Formula  Symmetry  Method  Rigidity modulus [GPa]  Young's modulus (Y) [GPa]
PtAl16Ti7O40  #42  r2SCAN  101  259
TiCrAs2  #164  r2SCAN  71  173
CrTi3V8O28  #148  r2SCAN  37  92
SrCu23O24  #2  r2SCAN+U  29  79
CaAu11Al  #12  r2SCAN  18  51
Mg6In2N  #123  PBEsol  33  82
NaHf3N4  #194  PBEsol  97  244
Cs3Pd2Hg7  I4/mmm  r2SCAN  8  20
Pt2HfSi  #63  r2SCAN  88  234
Pt3Te2  R32  r2SCAN  38  102
CaAg2Au  I4/mmm  r2SCAN  19  52
Cs15SrTa8I48  #5  r2SCAN+rVV10  6  17
Zr11Os4  Fm-3m  r2SCAN  42  116
NiCO3  R-3c  r2SCAN  78  200
KGdCuO3  #11  r2SCAN+U+rVV10  37  98
PtVO4  #109  r2SCAN+U  107  283